DFT results

Compound; Symmetry; System; Theory; Remark; Result
B3N2Sb; P-6m2; -; rev-vdW-DF2; doubtful; density of states within about 0.4 eV of the Fermi level 0.160 states/eV per atom
Mn₇FeNi₈; Fmmm; +1% uniaxial strain parallel to [100]; PBE; -; "density of states within about 0.4 eV of the Fermi level 0.829 states/eV per atom; spin polarisation near the Fermi level -51.05 %; largest spin moment on one atom 3.464 μB; energy relative to the unstrained cell 0.166 meV/atom; uniaxial stress, positive in tension 0.384 GPa"